Calculated properties

VPd5Cu4 (space group P4/mmm, #123) / DFT (PBEsol) / formation energy: -0.1 eV atom⁻¹
ordered AgSn0.5Si0.5Te2 (space group Fmm2, #42), Au substituting for Sn, 1/4 substitution / HSE06 hybrid DFT / theoretical width of the largest electronic gap close to E_F: 0.600 eV / theoretical E_LUMO − E_HOMO: 0.000 eV
Rb2PdF5 (space group P4/mmm), neutral F interstitial, 32-atom cell / r2SCAN meta-GGA (remark: doubtful: the average over energy may be far from the value at the Fermi level itself, and can even change the other way) / mean density of states in a window of roughly ±0.4 eV centred on E_F: 0.210 states/eV per atom
SrNiCuSi (space group P-6m2), Au substituting for Cu, 1 in 8 / HSEsol / mean density of states in a window of roughly ±0.4 eV centred on E_F: 0.389 states/eV per atom
WSeTe, Ga substituting for W in a sheet, with 12.5% gallium / DFT (PBEsol) (remark: doubtful) / work function: 4.9 eV
NiAg2Al5 (space group R3m, #160), (11-20) surface, d_slab = 5.7 Å / DFT (PBEsol) (remark: doubtful: the cells may differ in a second way, such as a distortion that only some of them made, so their differences needn't come from the stated change) / mean density of states in a window of roughly ±0.2 eV centred on E_F: 0.527 states/eV per atom
ordered W0.5Mo0.5Ge2 (space group Cmmm, #65), (010) surface, d_slab = 8.2 Å / HSE06 hybrid DFT / work function: 4.5 eV
Co9B2Ge4 (space group I-42m, #121), neutral H interstitial, 30-atom supercell / DFT (PBEsol) / mean density of states in a window of roughly ±0.4 eV centred on E_F: 0.876 states/eV per atom / DOS spin polarization near E_F: -12.43 % / net magnetic moment of the simulation cell (spin only): 5.082 μ_B / largest local magnetic moment (spin contribution): 0.383 μ_B
PtZn3 (space group Pm-3m, #221), neutral missing Zn atom, 32-atom supercell / DFT-LDA / mean density of states in a window of roughly ±0.4 eV centred on E_F: 0.315 states/eV per atom
ordered W0.75Mo0.25S0.5Te1.5 (space group Pmm2, #25), neutral missing S atom, 24-atom host supercell, chemical potentials taken from the elemental phases / rVV10 / E_f: 3.6 eV
W3Mo3Pt2 (space group P4mm), Pd substituting for Pt (next to 4 Mo and 8 W), 1 in 8 / r2SCAN+SOC / substitution energy: 0.9 eV
La3Y2Au3 (space group Immm, #71) / HSE06 hybrid DFT / theoretical electronic band gap: 0.0 eV